formula	case	functional	remark	result
a free-standing (010) film of 8 cation layers cut from non-polar orthorhombic (Pbcn) Hf0.5Zr0.5O2	indexed on a 4.9 × 5.7 × 5.2 Å cell, Hf and Zr in alternate planes, bare	r²SCAN+rVV10	not checked against measurements; the k-mesh can miss a band edge	ionisation energy (face with the higher vacuum level) 7.25 eV; ionisation energy (face with the lower vacuum level) 6.77 eV; electron affinity (face with the higher vacuum level) 3.55 eV; electron affinity (face with the lower vacuum level) 3.07 eV; computed band gap (counting any surface states) 3.70 eV
a free-standing (-111) film of 5 cation layers cut from monoclinic (P21/c) HfO2	with 2 × (O replaced by NH) on each face per 44 Å² cell	one-shot HSE06 on r²SCAN+rVV10 orbitals and geometries	this method missed its lab check; sensitive to the arrangement of H; the k-mesh can miss a band edge	ionisation energy (from the bulk band edge, mean of both faces) 6.83 eV
a free-standing (100) film of 6 cation layers cut from polar orthorhombic (Pca21) ZrO2	polar axis c, with 2 HCl taken up on each face per 26 Å² cell	one-shot HSE06 on r²SCAN+rVV10 orbitals and geometries	not checked against measurements; sensitive to the arrangement of H; the k-mesh can miss a band edge	ionisation energy (mean of both faces) 8.66 eV; electron affinity (mean of both faces) 3.96 eV; computed band gap (counting any surface states) 4.69 eV